First-principles data

1. N on O's site in amorphous In-Ga oxide (In:Ga = 1:1), charge +1, as N bonded to an O, with O bonded to Ga at 1.95 Å, In at 2.35 Å, and N bonded to Ga at 1.90 Å, In at 2.09 Å, Ga at 2.22 Å: DFT (r2SCAN) (remark: a learned potential made the glass) bond length d(O-N) 1.519 Å, highest defect-mode frequency in the harmonic, fixed-host approximation 779 cm⁻¹, net Bader charge of that oxygen atom -0.90 e, net Bader charge of that nitrogen atom -0.89 e